According to DD-PBE0 on r²SCAN geometries, an Al atom dissolved interstitially in amorphous LaAlO$_{3}$ (charge +3, Fermi level at the gap centre, ⟨lowest-energy site⟩ averaged over the simulation cells) (remark: not checked against measurements; a learned potential made the glass) has a solution energy relative to a free Al atom of -7.44 eV.

According to RPBE on r²SCAN geometries, an Mo atom dissolved interstitially in amorphous Ta$_{2}$N (initially placed in the largest voids and relaxed, averaged over sites) (remark: not checked against measurements; a learned potential made the glass) has a heat of solution relative to bulk Mo of 0.62 eV.

At the rev-vdW-DF2 on r²SCAN+rVV10 geometries level, one NH3 molecule in Si$_{40}$O$_{40}$N$_{18}$C$_{10}$H$_{14}$ model of amorphous SiOCN with 11 at.% hydrogen (most favorable site in one cell, center to nearest glass atom 2.25 Å before insertion, shortest contact after insertion 2.10 Å for H–O) (remark: not checked against measurements; the glass is a bond-switching model) shows a gas insertion energy E$_{ins}$ (w.r.t. the free gas, negative for binding) of -0.64 eV.

At the r2SCAN meta-GGA level, an interstitial Ga solute atom in hydrogenated amorphous silicon carbonitride SiCN:H (21% H) (charge +3, Fermi level at the gap centre, ⟨lowest-energy site⟩ averaged over the simulation cells) (remark: not checked against measurements; the glass is a bond-switching model; the guest binds to a flaw of the glass in some cells; the glass settled further in some cells) shows a heat of solution relative to bulk Ga of 2.73 eV and a solution energy relative to a free Ga atom of -0.11 eV.

At the rev-vdW-DF2 on r²SCAN+rVV10 geometries level, one CH4 molecule in OSG (SiCOH) with two methyl groups per three Si atoms (modeled as Si$_{27}$C$_{18}$O$_{45}$H$_{54}$) (at the minimum-energy site of one simulation cell, centre 1.04 Å from the closest atom of the guest-free glass, closest contact H···H = 2.46 Å) (remark: not checked against measurements; the glass is a bond-switching model) shows a gas insertion energy E$_{ins}$ (w.r.t. the free gas, negative for binding) of -0.18 eV.

According to r2SCAN meta-GGA, interstitial Ru in MoN in Pnma (remark: not checked against measurements; the perfect host can distort, which makes this less sure) has a heat of solution of Ru from bulk ruthenium of 7.36 eV.

According to optB86b-vdW on r²SCAN geometries, Co on Ru's site in RuTi in Pm-3m (remark: not checked against measurements) has an E$_{sol}$(Co), μ_Co = E$_{bulk}$(Co), μ_Ru = E$_{bulk}$(Ru) of 0.88 eV.

According to PBEsol on r²SCAN geometries, interstitial Zn in HfN in Fm-3m (remark: not checked against measurements; it pushes an atom of N off its site) has a heat of solution of Zn from bulk zinc of 8.44 eV.